First-principles data

Compound; Symmetry; Method; Remark; Result
PtSe6Br2; P-1; optB88-vdW; -; hole mass (harmonic mean over directions) 0.781 m_e
GaAlS2; Pnma; TASK; -; hole mass (harmonic mean over directions) 0.693 m_e
MgCdHgZnTe4; Pm; r2SCAN-L; -; hole mass (harmonic mean over directions) 0.230 m_e
AgMgAsS4; I-4; DFT-PBEsol; -; "hole mass (harmonic mean over directions) 1.454 m_e; shear modulus (Hill average) 17.74 GPa; Young's modulus (Hill average) 45.56 GPa; elastic constant C11 57.17 GPa; elastic constant C12 35.35 GPa"
CsTlK2I4; P2/m; DFT (LDA); doubtful; hole mass (harmonic mean over directions) 1.623 m_e
MgTiRhAl; F-43m; DFT-r2SCAN; -; "hole mass (harmonic mean over directions) 0.980 m_e; shear modulus (Hill average) 67.97 GPa; Young's modulus (Hill average) 175.7 GPa; elastic constant C11 187.1 GPa; elastic constant C12 118.1 GPa"
In2B2O4SeS; Cm; r2SCAN+D3(BJ); -; hole mass (harmonic mean over directions) 1.611 m_e
Na2LiS3; Cm; AK13; doubtful; hole mass (harmonic mean over directions) 2.642 m_e